Calculated properties

the gas-phase addition MoO2Cl2 + SiCl(CH3)3 → MoO(Si(CH3)3(O))Cl3 / ωB97X-D3(BJ) / Hirshfeld charge on the Mo in the first reactant: 0.89 e / Si-Cl distance (reacting bond in the second reactant): 2.08 Å / Si-Cl Mayer bond order (reacting bond in the second reactant): 1.09 / Hirshfeld charge on the Si in the second reactant: 0.39 e
Si in Fd-3m, cleavage through a sheet of P on Si sites in the (111) plane, 7.8 P per nm² or 1 per primitive cell of the plane, neutral cell, cut between atomic planes 2.36 Å apart / PBEsol on rescaled r2SCAN geometries (remark: not checked against measurements) / change in the rigid work of separation per P atom (from the pure crystal's): -1.22 eV / peak traction (in rigid separation, estimated at r2SCAN's peak opening): 17.5 GPa / relative change in the peak traction (from the pure crystal's, estimated at r2SCAN's peak opening): -18.3 %
(0001)-oriented α-Al2O3 with a hydroxylated surface, 15.3 bridge-bonded OH per nm², reaction OH* + EtSH → SEt* + H2O (surface group's replacement), surface supercell of 1.37 nm² / r2SCAN+rVV10 (remark: not checked against measurements; a lower path may exist; the path ends above the lowest product, and the step's own rise may be far lower; the product isn't quite the equation's) / overall barrier (largest rise from any state to a later one, desorption included): 3.06 eV
rock-salt SrO with 4 Mg for Sr in 16 formula units, one quasi-random cell, stress-free, space group P1, pseudocubic axes a ≤ b ≤ c / GGA-PBEsol (remark: not checked against measurements) / lattice constant a: 4.936 Å / lattice constant b: 4.957 Å / lattice constant c: 5.020 Å / volume per formula unit: 30.71 Å³ / largest deviation of a cell angle from 90°: 0.5 degrees
clean Mo(110), N atom (bonded to 2 C and Si, and to Mo of the surface) of intact adsorbed SiH3(NEt2), adsorbed at an areal density of 0.89/nm² / r2SCAN ΔSCF on r2SCAN+rVV10 geometries (remark: not checked against measurements; at best metastable, as a reacted form is lower) / core-level N 1s binding-energy shift (relative to N bonded to 2 C and Si in gaseous SiH3(NEt2), after adding the adsorbate-free surface's work function): -0.65 eV / initial-state part of the N 1s shift (relative to N bonded to 2 C and Si in gaseous SiH3(NEt2), after adding the adsorbate-free surface's work function): 2.00 eV / final-state (screening) part of the N 1s shift (relative to N bonded to 2 C and Si in gaseous SiH3(NEt2), after adding the adsorbate-free surface's work function): -2.65 eV
freestanding (001)-oriented monoclinic Hf0.5Zr0.5O2 (P21/c) thin film with a thickness of 6 cation layers, Hf and Zr in alternate planes, 2×1 cell, bare, doped with 1 Y for Hf and 1 interstitial H per 53 Å² cell, dopants in the middle layers / r2SCAN on r2SCAN+rVV10 geometries (remark: not checked against measurements; its sign can depend on which middle layer the dopants took) / change on doping in the vacuum-level step (face with the higher vacuum level before doping minus face with the lower vacuum level before doping): -0.29 eV
aqueous-phase reaction between S(O)2(OH)(OOH) and GeH(GeH3)3 forming H2SO4 and Ge(OH)(GeH3)3, un-ionized molecules at 1 M in pure water, without explicit solvation / DLPNO-CCSD(T)/CBS//B3LYP-D4 plus ωB97M-V/SMD solvation (remark: checked against only a few measurements) / Gibbs energy of reaction at 25 °C: -377.6 kJ/mol
Ni_Mo–H_ad complex in free-standing monolayer 2H-MoS2 / rev-vdW-DF2 (remark: a lower bound, as the guest's own compounds aren't counted; not checked against measurements) / formation energy when neutral (Mo-rich, with Ni from fcc Ni and H from H2 gas): 4.02 eV / formation energy when neutral (S-rich, with Ni from fcc Ni and H from H2 gas): 1.35 eV
reaction Ir(C2H4)2(Cp)* + O* → Ir(C2H4)2* + cyclo[CH(O)CHCHCHCH]* on Ir(111) precovered with 5.0 O per nm², A = 1.61 nm² / harmonic transition-state theory on optB88-vdW//rev-vdW-DF2 (remark: the same calculation in rev-vdW-DF2 missed its lab check on clean surfaces' barriers; the path may rise further; only an estimate, as no saddle converged; may be too fast, as any rise to the separated fragments isn't counted) / log10 of the forward rate constant in s⁻¹ (200 °C, per site at unit coverages): -0.6 / log10 of the forward rate constant in s⁻¹ (300 °C, per site at unit coverages): 1.9 / log10 of the forward rate constant in s⁻¹ (400 °C, per site at unit coverages): 3.6
cubic yttrium sesquioxide, Zr_Y–V_O center, q = +1, 6-fold coordinated Y site, host Y–O bond lengths 2.25–2.33 Å / r²SCAN / Bader charge of O (mean over 2 atoms 2.2 Å from the defect's centre): -1.46 e / Bader charge of O (one atom 2.5 Å from the defect's centre): -1.45 e / Bader charge of O (one atom 2.7 Å from the defect's centre): -1.44 e / Bader charge of Y (mean over 2 atoms 2.8 Å from the defect's centre): 2.09 e / Bader charge of O (one atom 3.1 Å from the defect's centre): -1.43 e / Bader charge of Y (one atom 3.1 Å from the defect's centre): 2.05 e
substitutional N on an O site near the amorphous HfO2/amorphous InGa3Zn2O8 interface, distance to interface 1 = 1.5 Å, in a-InGa3Zn2O8, nearest neighbors 2 × Ga, 1 × Hf / TASK (remark: one site in one model; the glass itself may hold the carrier; a nearby site is lower; a lower state of another sort isn't counted; includes a wider rearrangement of the stack; not converged with the cell's size; an unsure charge correction; the same calculation in HSE06 missed its lab check) / transition level above valence band of amorphous InGa3Zn2O8 (+3/+1): 1.74 eV
Ti-substituted Pca2₁ ZrO2, 12.5% of cation sites, (111) film, 0% biaxial strain, Zr28Ti4O64 SQS cell, homogeneous polarization switching via the tetragonal phase / r2SCAN+rVV10 / volume per cation site (at the transition state): 33.70 Å³ / calculated band gap (at the transition state): 3.43 eV
zinc monoxide, Ag_Zn–V_Zn center, charge 0, spin 1/2, about Cs symmetry, nucleus: O with 4 Zn at 1.97 to 1.98 Å, 2.98 Å from the atom with the most spin, mean of 2 alike / HSE06 / isotropic ¹⁷O hyperfine coupling a: -4.02 MHz / axial ¹⁷O hyperfine coupling b (A∥ = a + 2b): -5.41 MHz / quadrupole coupling eQVzz/h of ¹⁷O: -0.45 MHz / field-gradient asymmetry η: 0.45 / net spin on the atom (in its Voronoi cell): 0.028 electrons / net s spin on the atom (in its PAW sphere): 0.001 electrons
amorphous indium gallium zinc oxide with an atomic ratio of In:Ga:Zn = 1:1:2, Zn atom (bonded to 4 O; 3.31 Å from the defect) at an O vacancy with one H 4.8 Å away (charge -1; as H on metal; the missing O was bonded to 1 In and 2 Zn; the metals nearest to the vacant site are In at 1.4 Å, Zn at 2.0 Å, Zn at 2.5 Å, Zn at 3.1 Å and Zn at 3.3 Å) / r²SCAN (remark: not checked against measurements; a learned potential made the glass; metals trap two of the electrons, and in HSE06 such forms are almost never as stable as charge +1; without the cell's charged background, about 0.2 eV higher per unit of positive charge; with the core hole its sign may differ) / initial-state Zn 1s binding-energy shift (relative to its element's mean in the defect-free film): 0.23 eV / initial-state Zn 1s binding-energy shift (relative to the same atom without the defect): 0.03 eV
hydroxylated m-HfO2(-111) surface with 2.3 nm⁻² terminal and 2.3 nm⁻² bridging OH, reaction O-H* + SiH(NMe2)3 → O-SiH(NMe2)2* + HNMe2 (first ligand exchange), simulation cell of area 1.31 nm² / RPBE//r2SCAN+rVV10 (remark: not checked against measurements) / adsorption energy before reaction (negative if bound): 0.81 eV / reaction energy (from the separated reactants to the separated products, at the best site found): -0.54 eV
gallium mononitride, Li_Ga–O_N center, total magnetic moment 1 μB for q = 0 and 0 μB for q = -1 / r²SCAN (remark: such energies were too low in their lab check) / vertical emission energy if radiative (electron capture at charge 0): 1.57 eV / vertical photoionization energy (hole release from charge 0): 0.79 eV